Computed values

| Compound | Space group | Theory | Formation energy [eV per atom] |
|---|---|---|---|
| AgIn₂Ni | No. 225 | PBEsol | 0.01 |
| AlP₂ | No. 191 | PBEsol | 0.27 |